{"formula": "Pd6Ba2SiAs", "sg": "R-3m", "xc": "DFT (r2SCAN)", "near-Fermi-level density of states (DOS, window half-width ≈ 0.2 eV) [states/eV per atom]": 0.403, "Voigt–Reuss–Hill shear modulus [GPa]": 25.52, "E_Hill [GPa]": 70.22, "C11 [GPa]": 141.4, "C12 [GPa]": 73.62, "C13 [GPa]": 72.05}
{"formula": "BiNa2Rb", "sg": "Pmmn", "xc": "hybrid DFT (HSE06)", "theoretical VBM–CBM gap [eV]": 0.31}
{"formula": "WInN3", "sg": "Pmc2_1", "case": "+3% biaxial strain parallel to (001), zero out-of-plane strain", "xc": "DFT (PBEsol)", "strong-absorption onset (α = 10 μm⁻¹) [eV]": 1.741, "R(589 nm) [%]": 44.29, "RI at 589 nm": 4.586, "extinction coefficient κ (λ = 589 nm)": 1.313, "RI at 193 nm": 1.968, "extinction coefficient κ (λ = 193 nm)": 1.962}
{"formula": "SnZrPb2O6", "sg": "Pmm2", "case": "biaxially strained by -1% in the (001) plane", "xc": "DFT (r2SCAN)", "hole effective mass m_h* harmonically averaged over directions [m₀]": 0.956, "total energy per atom referenced to zero strain [meV/atom]": 2.579, "average of the two in-plane principal stresses (tension taken as positive) [GPa]": -2.946}